Computed values

Zn2GeVAs4 (space group I-42m) (on the lattice of Zn2GeSiAs4) was studied in r2SCAN, where its net magnetic moment μ equals 0.13 μ_B/atom.
VW3S7Te (space group #156) was studied in r2SCAN, where its net magnetic moment μ equals 0.08 μ_B/atom.
MnB2 (space group #191) was studied in SOGGA11, where its net magnetic moment μ equals 0.00 μ_B/atom. Experimentally, it has a saturation moment per atom of 0.0833 μB (AlB2 type, bulk magnetic measurements).
Within OFR2, Co3Fe2Pt (space group P3m1) is found to have a net magnetic moment μ of 1.84 μ_B/atom.
Within PBE0, BaNiS2O8 (space group #148) is found to have a net magnetic moment μ of 0.17 μ_B/atom.
Within PBEsol+SOC, CoCu (space group P-3m1) is found to have a net magnetic moment μ of 0.79 μ_B/atom.
TiCr2S6 (space group #12) was studied in LDA (remark: doubtful: the run may have ended in a false, metastable or unconverged electronic or spin state), where its net magnetic moment μ equals 0.00 μ_B/atom.
LaFe2Zn2C (space group #123) (in the LaRu2Zn2C lattice) was studied in optB88-vdW, where its net magnetic moment μ equals 0.55 μ_B/atom.
Within LDA+U, CoFeBi2O8 (space group #65) (pressure: 3 GPa) is found to have a net magnetic moment μ of 0.71 μ_B/atom.
V3Mn4Si (space group #166) was studied in MS-PBEl (remark: doubtful), where its net magnetic moment μ equals 0.13 μ_B/atom.
AmO2 (space group Fm-3m) was studied in PBEsol, where its net magnetic moment μ equals 1.67 μ_B/atom.
Within vdW-DF-cx, Mn4PtPdNi2 (space group #65) (pressure: 10 GPa) is found to have a net magnetic moment μ of 0.94 μ_B/atom.
Gd2CN2O2 (space group #164) ((0001) in-plane biaxial strain of +0.8%) was studied in r2SCAN, where its net magnetic moment μ equals 2.00 μ_B/atom.
PuRu (space group #221) (uniaxial strain ∥ [110]: +2.4%) was studied in LDA (remark: doubtful), where its net magnetic moment μ equals 2.12 μ_B/atom.
BaEuCu2Se2F2 (space group #99) ((001) in-plane biaxial strain of -1%) was studied in r2SCAN, where its net magnetic moment μ equals 0.87 μ_B/atom.
MgLa2FeO6 (space group #12) (pressure: 4 GPa) was studied in r2SCAN, where its net magnetic moment μ equals 0.20 μ_B/atom.
Hf6MnAsP (space group #174) (ferromagnetic) was studied in HSE06 (remark: doubtful), where its net magnetic moment μ equals 0.31 μ_B/atom.
Within v2-sregTM, EuMgBi2 (space group #139) is found to have a net magnetic moment μ of 1.72 μ_B/atom.
Within PBEsol, TaTi2O6 (space group P-31c) is found to have a net magnetic moment μ of 0.08 μ_B/atom.
Cr2Ni2C (space group R-3m) (on the lattice of Cr2Rh2C) was studied in PBEsol, where its net magnetic moment μ equals 0.20 μ_B/atom.
Within r2SCAN, CsCoS2 (space group #71) ((100) in-plane biaxial strain of -1.5%) is found to have a net magnetic moment μ of 0.92 μ_B/atom.
CsCoBr3 (space group Pm-3m) was studied in WC (remark: not the ground state), where its net magnetic moment μ equals 0.55 μ_B/atom.
TiCo7 (space group #187) was studied in MS-PBEl (remark: doubtful), where its net magnetic moment μ equals 1.15 μ_B/atom.
La2MnZnAs2S2 (space group #115) was studied in HSEsol, where its net magnetic moment μ equals 0.00 μ_B/atom.
TiFe2Al (space group #123) ((100) in-plane biaxial strain of -1.5%) was studied in r2SCAN, where its net magnetic moment μ equals 0.18 μ_B/atom. In experiments on unstrained TiFe2Al (phase not stated), the saturation moment per atom is 0.0275 μB (4.2 K).
Within SOGGA11, Hf2TiCrN4 (space group #65) is found to have a net magnetic moment μ of 0.17 μ_B/atom.
Sc4RuCo (space group #123) ((001) in-plane biaxial strain of +1.5%) was studied in LDA, where its net magnetic moment μ equals 0.00 μ_B/atom.
Within HSE06, Fe5Pt4Mn (space group P4/mmm) is found to have a net magnetic moment μ of 2.19 μ_B/atom.
Within MS2, Ir4CoAl5 (space group #123) ((001) in-plane biaxial strain of +2.4%) is found to have a net magnetic moment μ of 0.06 μ_B/atom.
CoNi2Si2 (space group I4/mmm) was studied in HSE06, where its net magnetic moment μ equals 0.29 μ_B/atom.
Within WC, Co2PtPdNi4 (space group #25) is found to have a net magnetic moment μ of 0.89 μ_B/atom.
Sr2FeTaO6 (space group #123) ((001) in-plane biaxial strain of +1%) was studied in vdW-DF-cx, where its net magnetic moment μ equals 0.36 μ_B/atom.